According to HSE, cesium rubidium silver antimonide (CsRbAgSb) (Ama2, No. 40) has a calculated electronic band gap of 1.8 eV.
At the r2SCAN+rVV10 level, RbAg2SnCl8 (P-1) shows a calculated electronic band gap of 0.0 eV.